Computed values

## BaBiCuTe2Se [Cmc21]
PET-OMat-S (machine-learned potential) results
bulk modulus K: 34 GPa

## trigonal In₄Al₂P₃As₃ [P3m1]
PET-OMAD-S (machine-learned potential) results
bulk modulus K: 63 GPa